First-principles data

GGA-PBEsol run on Al-doped tetragonal (P42/nmc) HfO₂ with Al on 6.25% of cation sites and compensating vacancies on 1.56% of O sites, epitaxially strained to the (001) plane of the polar phase at -2% biaxial strain, in its own lowest-energy orientation, single Hf₃₀Al₂O₆₃ SQS (remark: not checked against measurements; the tetragonal cell is distorted, and is tetragonal only on average) finished: mean high-frequency relative permittivity = 5.02
HSE06 hybrid DFT run on polar orthorhombic (Pca21) HfO2 with Y on 6.25% of the cation sites and F on 3.12% of the anion sites, stress-free, one quasi-random Hf30Y2O62F2 cell (remark: not checked against measurements) finished: mean high-frequency relative permittivity = 4.32
GGA-PBEsol run on tetragonal (P42/nmc) ZrO2 with Gd on 12.5% of the cation sites, Ge on 6.25% of the cation sites and compensating vacancies on 3.12% of the O sites, stress-free, one quasi-random Zr26Gd4Ge2O62 cell (remark: not checked against measurements; the tetragonal cell is distorted, and is tetragonal only on average) finished: mean high-frequency relative permittivity = 5.34
r2SCAN+rVV10 run on Pca2₁ ZrO₂ with La on 12.5% and Nb on 12.5% of the cation sites, zero external stress, random alloy modelled by one Zr₂₄La₄Nb₄O₆₄ SQS (remark: not checked against measurements; the polar phase is strongly distorted; the cell is held, and may deform if free) finished: mean high-frequency relative permittivity = 5.08
r2SCAN meta-GGA run on monoclinic P21/c HfO₂ with 6.25% cation-site Sr doping and 3.12% of O sites vacant for charge compensation, zero external stress, random alloy modelled by one Hf₃₀Sr₂O₆₂ SQS (remark: not checked against measurements) finished: mean high-frequency relative permittivity = 4.43
DFT-LDA run on m-ZrO₂ (space group P21/c) with substitutional Y at 3.12% of cation sites and F at 1.56% of anion sites, zero external stress, random alloy modelled by one Zr₃₁YO₆₃F SQS (remark: not checked against measurements) finished: mean high-frequency relative permittivity = 5.23
DFT-LDA run on monoclinic (P21/c) Hf0.5Zr0.5O2 with Eu on 18.8% of the cation sites and compensating vacancies on 4.69% of the O sites, stress-free, one quasi-random Hf13Zr13Eu6O61 cell (remark: not checked against measurements) finished: mean high-frequency relative permittivity = 4.95
r2SCAN meta-GGA run on polar o-Hf₀.₅Zr₀.₅O₂ with 6.25% of the cations replaced by Ge, zero external stress, random alloy modelled by one Hf₁₅Zr₁₅Ge₂O₆₄ SQS (remark: not checked against measurements) finished: mean high-frequency relative permittivity = 4.82
GGA-PBEsol run on Pb-doped tetragonal (P42/nmc) Hf₀.₅Zr₀.₅O₂ with Pb on 9.38% of cation sites and compensating vacancies on 4.69% of O sites, zero external stress, random alloy modelled by one Zr₁₅Hf₁₄Pb₃O₆₁ SQS (remark: not checked against measurements; the tetragonal cell is distorted, and is tetragonal only on average) finished: mean high-frequency relative permittivity = 5.48
r2SCAN+rVV10 run on Be-doped tetragonal (P42/nmc) Hf₀.₅Zr₀.₅O₂ with Be on 3.12% of cation sites and compensating vacancies on 1.56% of O sites, epitaxially strained to the (111) plane of the polar phase at 0% biaxial strain, in its own lowest-energy orientation, single Zr₁₆Hf₁₅BeO₆₃ SQS (remark: not checked against measurements; the tetragonal cell is distorted, and is tetragonal only on average) finished: mean high-frequency relative permittivity = 4.84
r2SCAN+rVV10 run on polar orthorhombic (Pca21) Hf0.25Zr0.75O2 with Ca on 3.12% of the cation sites and compensating vacancies on 1.56% of the O sites, stress-free, one quasi-random Zr24Hf7CaO63 cell (remark: not checked against measurements) finished: mean high-frequency relative permittivity = 4.92
r2SCAN meta-GGA run on tetragonal ZrO₂ in P42/nmc with La at 3.12% and Al at 3.12% of the cation sites and O vacancies at 1.56% of the O sites for charge neutrality, zero external stress, random alloy modelled by one Zr₃₀LaAlO₆₃ SQS (remark: not checked against measurements; the tetragonal cell is distorted, and is tetragonal only on average) finished: mean high-frequency relative permittivity = 4.97
r2SCAN+rVV10 run on tetragonal (P42/nmc) ZrO2 with Ti on 9.38% of the cation sites, stress-free, one quasi-random Zr29Ti3O64 cell (remark: not checked against measurements; the cell is held, and may deform if free) finished: mean high-frequency relative permittivity = 5.18
r2SCAN+rVV10 run on tetragonal (P42/nmc) HfO2 with Al on 6.25% of the cation sites, Ti on 3.12% of the cation sites and compensating vacancies on 1.56% of the O sites, stress-free, one quasi-random Hf29Al2TiO63 cell (remark: not checked against measurements; the tetragonal cell is distorted, and is tetragonal only on average) finished: mean high-frequency relative permittivity = 4.66
r2SCAN+rVV10 run on monoclinic P21/c Hf₀.₅Zr₀.₅O₂ with 12.5% cation-site Cr doping and 3.12% of O sites vacant for charge compensation, zero external stress, random alloy modelled by one Hf₁₄Zr₁₄Cr₄O₆₂ SQS (remark: not checked against measurements) finished: mean high-frequency relative permittivity = 4.83
DFT-LDA run on Pca2₁ Hf₀.₅Zr₀.₅O₂ with Al on 6.25% and Ta on 6.25% of the cation sites, zero external stress, random alloy modelled by one Hf₁₄Zr₁₄Al₂Ta₂O₆₄ SQS (remark: not checked against measurements) finished: mean high-frequency relative permittivity = 5.30
r2SCAN meta-GGA run on t-phase ZrO₂ (space group P42/nmc) with 6.25 cation% Y and 6.25 cation% Ta, epitaxially strained to the (001) plane of the polar phase at -2% biaxial strain, in its own lowest-energy orientation, single Zr₂₈Y₂Ta₂O₆₄ SQS (remark: not checked against measurements) finished: mean high-frequency relative permittivity = 5.03
r2SCAN meta-GGA run on polar orthorhombic (Pca21) ZrO2 with Y on 6.25% of the cation sites, Ga on 6.25% of the cation sites and compensating vacancies on 3.12% of the O sites, stress-free, one quasi-random Zr28Y2Ga2O62 cell (remark: not checked against measurements; the polar phase is strongly distorted) finished: mean high-frequency relative permittivity = 4.87
DFT-LDA run on HfO₂:Sc (Pca2₁, 12.5% cation-site substitution, 3.12% of O sites vacant for charge balance), zero external stress, random alloy modelled by one Hf₂₈Sc₄O₆₂ SQS (remark: not checked against measurements) finished: mean high-frequency relative permittivity = 5.09
r2SCAN meta-GGA run on monoclinic HfO₂ of space group P21/c doped with Gd (6.25% of cation sites) and Sc (6.25% of cation sites), compensated by vacancies on 3.12% of O sites, zero external stress, random alloy modelled by one Hf₂₈Gd₂Sc₂O₆₂ SQS (remark: not checked against measurements) finished: mean high-frequency relative permittivity = 4.46
DFT-LDA run on t-Hf₀.₅Zr₀.₅O₂ (P42/nmc) with 6.25% N on the anion sites and 3.12% compensating O vacancies (per O site), zero external stress, random alloy modelled by one Hf₁₆Zr₁₆O₅₈N₄ SQS (remark: not checked against measurements; the cell is held, and may deform if free) finished: mean high-frequency relative permittivity = 5.63
r2SCAN meta-GGA run on Hf₀.₅Zr₀.₅O₂:Mg (Pca2₁, 9.38% cation-site substitution, 4.69% of O sites vacant for charge balance), zero external stress, random alloy modelled by one Zr₁₅Hf₁₄Mg₃O₆₁ SQS (remark: not checked against measurements) finished: mean high-frequency relative permittivity = 4.66
r2SCAN+rVV10 run on monoclinic P21/c HfO₂ with 6.25% cation-site Yb doping and 1.56% of O sites vacant for charge compensation, zero external stress, random alloy modelled by one Hf₃₀Yb₂O₆₃ SQS (remark: not checked against measurements) finished: mean high-frequency relative permittivity = 4.52
DFT-LDA run on tetragonal (P42/nmc) ZrO2 with Ge on 6.25% of the cation sites, clamped to the polar phase's (001) plane at +2% biaxial strain, in its own lowest orientation, one quasi-random Zr30Ge2O64 cell (remark: not checked against measurements; the tetragonal cell is distorted, and is tetragonal only on average) finished: mean high-frequency relative permittivity = 5.31
DFT-LDA run on Ce-doped tetragonal ZrO₂ (P42/nmc) with 6.25% of the cation sites substituted, epitaxially strained to the (001) plane of the polar phase at -2% biaxial strain, in its own lowest-energy orientation, single Zr₃₀Ce₂O₆₄ SQS (remark: not checked against measurements) finished: mean high-frequency relative permittivity = 5.76
r2SCAN meta-GGA run on Al-doped tetragonal (P42/nmc) Hf₀.₅Zr₀.₅O₂ with Al on 6.25% of cation sites and compensating vacancies on 1.56% of O sites, epitaxially strained to the (111) plane of the polar phase at -3% biaxial strain, in its own lowest-energy orientation, single Hf₁₅Zr₁₅Al₂O₆₃ SQS (remark: not checked against measurements; the tetragonal cell is distorted, and is tetragonal only on average) finished: mean high-frequency relative permittivity = 4.67
GGA-PBEsol run on polar orthorhombic (Pca21) Hf0.5Zr0.5O2 with Y on 6.25% of the cation sites and compensating vacancies on 1.56% of the O sites, stress-free, one quasi-random Hf15Zr15Y2O63 cell (remark: not checked against measurements) finished: mean high-frequency relative permittivity = 5.24
GGA-PBEsol run on Y-doped tetragonal (P42/nmc) HfO₂ with Y on 6.25% of cation sites and compensating vacancies on 1.56% of O sites, epitaxially strained to the (001) plane of the polar phase at -2% biaxial strain, in its own lowest-energy orientation, single Hf₃₀Y₂O₆₃ SQS (remark: not checked against measurements) finished: mean high-frequency relative permittivity = 5.14
DFT-LDA run on Si-doped tetragonal HfO₂ (P42/nmc) with 6.25% of the cation sites substituted, epitaxially strained to the (001) plane of the polar phase at -1% biaxial strain, in its own lowest-energy orientation, single Hf₃₀Si₂O₆₄ SQS (remark: not checked against measurements; the tetragonal cell is distorted, and is tetragonal only on average) finished: mean high-frequency relative permittivity = 5.05
GGA-PBEsol run on ZrO₂ with the monoclinic P21/c structure and dual cation substitution by Sc (12.5%) and Ta (12.5%), zero external stress, random alloy modelled by one Zr₂₄Sc₄Ta₄O₆₄ SQS (remark: not checked against measurements) finished: mean high-frequency relative permittivity = 5.37
DFT-LDA run on polar orthorhombic (Pca21) HfO2 with Mg on 6.25% of the cation sites and Ta on 12.5% of the cation sites, stress-free, one quasi-random Hf26Ta4Mg2O64 cell (remark: not checked against measurements) finished: mean high-frequency relative permittivity = 5.22
r2SCAN+rVV10 run on HfO₂ with the monoclinic P21/c structure and dual cation substitution by Al (6.25%) and Ta (6.25%), zero external stress, random alloy modelled by one Hf₂₈Al₂Ta₂O₆₄ SQS (remark: not checked against measurements) finished: mean high-frequency relative permittivity = 4.58